Computed values

copper(I) hexafluorophosphate (CuPF6) (Fm-3m) | HSE06 | theoretical smallest direct band-gap energy Eg,dir: 3.48 eV | theoretical band-gap energy (incl. SOC): 3.45 eV
GdO4V2 (C2) | HSE06 | size of the largest magnetic moment inside any gadolinium atomic sphere: 6.85 μB | size of the largest magnetic moment inside any vanadium atomic sphere: 1.84 μB
Rb2Li2SrF7 (C2/m) | HSE06 | theoretical band gap: 0.93 eV
As2Cu3KO10 (C2/m) | r2SCAN | valence band edge splitting ΔEv between spin channels: 0.17 eV | fully spin-polarised energy range at the bottom of the conduction band: 0.11 eV
V2CSb (R-3m) | r2SCAN | width of the hyperbolic region: 0.00 eV | interband ε2 averaged over 800–2500 nm: 49
AlV2W3 (C2/m) | r2SCAN | R at λ = 450 nm: 53 % | R at λ = 550 nm: 54 % | R at λ = 633 nm: 58 % | R at λ = 650 nm: 58 %
IrLa2Mg4Pd (Amm2) | r2SCAN | volume-specific absorption cross-section σ_abs/V of a small sphere in H₂O (400–700 nm): 19 μm²/μm³ | volume-specific absorption cross-section σ_abs/V of a small sphere in H₂O (700–1350 nm): 5.8 μm²/μm³
Ag2AsSbSe4 (Imma) | r2SCAN | αs (opaque sample): 41 % | visible transmittance T_vis at a film thickness of 10 nm: 8 % | width of the hyperbolic region: 0.00 eV | interband ε2 averaged over 800–2500 nm: 10
elpasolite F6InK2Na | r2SCAN + SOC | hole-band spin splitting: 0.00 meV | VB spin-splitting coefficient α: 0.00 eV Å | spin splitting of the conduction band: 0.00 meV | conduction-band spin-splitting coefficient α: 0.00 eV Å
CuMg3Pt12 (P4/mmm) | r2SCAN | heat of formation: -0.50 eV/atom
PtTi2Te6 (P-31m) | r2SCAN+rVV10 | plasma energy: 1.55 eV | root-mean-square Fermi velocity: 2.36 ×10⁵ m/s | ρ0λ product: 66.2 ×10⁻¹⁶ Ω m² | minimum unscreened plasma frequency: 0.28 eV | maximum plasma energy ħω_p: 1.89 eV | product of resistivity and electron mean free path along the most favourable axis: 45.6 ×10⁻¹⁶ Ω m²
BiTeU (P4/nmm) | r2SCAN+rVV10 | volume: 30.6 Å^3/atom
Y2Ru2Zn (C2/c) | r2SCAN | Y 4d PDOS at EF (states/eV/Y atom): 0.46 | Ru 4d PDOS at EF (states/eV/Ru atom): 0.77 | Zn 3d PDOS at EF (states/eV/Zn atom): 0.019
Cl6CsIrSr (P312) | HSE06 | theoretical smallest direct band-gap energy Eg,dir: 3.87 eV | theoretical band-gap energy (incl. SOC): 3.60 eV | theoretical SOC-corrected minimum direct gap: 3.60 eV
Al2CTi6 (Fm-3m) | r2SCAN | absorptive part of the interband relative permittivity at 3 eV: 13 | absorptive part of the interband relative permittivity at 5 eV: 5.3
Co2Ni3Ir (C2/m) | r2SCAN | theoretical band gap: 0.00 eV
CaNiPtGe2 (I-4m2) | r2SCAN | heat of formation: -0.67 eV/atom
MnZn2 (P-62m) | r2SCAN | electronic DOS at the Fermi energy: 0.33 per eV per atom
BaCs2O4Sn (I-4) | r2SCAN+rVV10 | electric field gradient Vzz at Ba: 17.1 ×10²¹ V/m² | EFG asymmetry (Ba): 0.00 | size of the Ba NMR quadrupolar coupling CQ: 97.4 MHz | highest nuclear quadrupole resonance frequency of barium: 48.7 MHz | electric field gradient Vzz at Sn: 7.45 ×10²¹ V/m² | EFG asymmetry (Sn): 0.00
SrPd3Si (P4/nmm) | r2SCAN | bulk modulus B: 106 GPa
MgNi2IrC (P4/mmm) | r2SCAN | bare conduction-electron plasma energy Ep: 3.71 eV | smallest principal Drude plasma energy ħω_p: 3.55 eV | lowest plasmon excitation energy: 16.29 eV | αs (opaque sample): 48 % | visible transmittance T_vis at a film thickness of 10 nm: 29 % | width of the hyperbolic region: 0.00 eV
Ni2SZr4 (C2/m) | r2SCAN | shear modulus μ: 51.2 GPa | elastic modulus (E): 136 GPa | Poisson ratio (ν): 0.33 | ρ: 6.66 g cm⁻³ | K: 131 GPa | universal elastic anisotropy index: 0.65
C16H10N4O8Zn2 (P21/c) | r2SCAN + SOC | Eg (r2SCAN+SOC): 2.40 eV
BiCa3P (R-3c) | r2SCAN+rVV10 shifted to the HSE06 gap | static refractive index n(0): 3.11 | optical dielectric constant: 9.69 | 589 nm refractive index: 4.00 | long-wavelength Δn: 0.022 | birefringence at 589 nm: 0.247 | absorption threshold for vertical transitions at α = 1 μm⁻¹: 1.25 eV